MoAs₂ (P-6m2, hexagonal) was studied in DFT-PBEsol (remark: without LO-TO splitting), where its ω_max(Γ) equals 317 cm-1.